Within ωB97M-V//r2SCAN+rVV10, trichloro(cyclopentadienyl)hafnium adsorbed on a full inhibitor layer of bis(dimethylamino)dimethylsilane (bound by SiMe2(NMe2)2 + H* → SiC4H12N* + C2H7N; 2.1 per nm²), less one molecule per cell, on amorphous SiO2 with 4.1 OH per nm² (1.45 nm² cell) (remark: not checked against measurements; one patch of a glass that a learned potential made; the reference layer relaxed to a lower form; the slab has a lower form) is found to have a ΔE_ads for the molecularly adsorbed state (negative = stable) of -0.81 eV. Within r2SCAN+rVV10, dimethylbis(methylcyclopentadienyl)hafnium adsorbed on a full inhibitor layer of (dimethylamino)trimethylsilane (bound by SiMe3(NMe2) + H* → SiC3H9* + C2H7N; 2.5 per nm²), less one molecule per cell, on non-crystalline HfO₂ with 6.7 surface OH groups per square nanometer (simulation cell cross-section 1.19 nm²) (remark: not checked against measurements; one patch of a glass that a learned potential made) is found to have a ΔE_ads for the molecularly adsorbed state (negative = stable) of -1.06 eV. Within rev-vdW-DF2//r2SCAN+rVV10, H2O adsorbed on a full inhibitor layer of 3-hexyne (bound by hexyne → C6H9* + ½ H2; 3.2 per nm²) on bare Ru(0001) (1.57 nm² cell) (remark: r2SCAN+rVV10 missed its lab check on layers' densities and losses) is found to have a ΔE_ads for the molecularly adsorbed state (negative = stable) of -0.22 eV. Dicarbonyl(methylcyclopentadienyl)(nitrosyl)molybdenum adsorbed on a full inhibitor layer of (dimethylamino)trimethylsilane (bound by SiMe3(NMe2) + H* → SiC3H9* + C2H7N; 2.7 per nm²) on non-crystalline Al₂O₃ with 7.2 surface OH groups per square nanometer (simulation cell cross-section 1.11 nm²) was studied in ωB97M-V//r2SCAN+rVV10 (remark: not checked against measurements; one patch of a glass that a learned potential made; the slab has a lower form), where its ΔE_ads for the molecularly adsorbed state (negative = stable) equals -0.86 eV. MoO2Cl2 adsorbed on a full inhibitor layer of acetic acid (bound by AcOH + OH* → C2H3O2* + H2O; 3.9 per nm²) on non-crystalline Ta₂O₅ with 4.7 surface OH groups per square nanometer (simulation cell cross-section 1.27 nm²) was studied in HSE06-D3(BJ)//r2SCAN+rVV10 (remark: not checked against measurements; one patch of a glass that a learned potential made; the slab has a lower form), where its ΔE_ads for the molecularly adsorbed state (negative = stable) equals -1.42 eV. Within RPBE//r2SCAN+rVV10, tris(dimethylamino)silane adsorbed on bare Cu(111) (0.88 nm² cell) (remark: not checked against measurements) is found to have a ΔE_ads for the molecularly adsorbed state (negative = stable) of 1.18 eV. Tricarbonyl(cycloheptatriene)molybdenum adsorbed on a full inhibitor layer of acetic acid (bound by AcOH + NH2* → C2H3O2* + NH3; 4.3 per nm²), less one molecule per cell, on amorphous Si3N4 with 4.3 NH2 and 4.3 NH per nm² (1.16 nm² cell) was studied in ωB97M-V//r2SCAN+rVV10 (remark: not checked against measurements; one patch of a glass that a learned potential made; the slab has a lower form), where its ΔE_ads for the molecularly adsorbed state (negative = stable) equals -0.96 eV. Within optB88-vdW//r2SCAN+rVV10, Mo(CO)6 adsorbed on a full inhibitor layer of butanal (bound by butanal → C4H7O* + ½ H2; 5.9 per nm²), less one molecule per cell, on bare Mo(110) slab (simulation cell cross-section 1.54 nm²) (remark: not checked against measurements) is found to have a ΔE_ads for the molecularly adsorbed state (negative = stable) of -0.55 eV.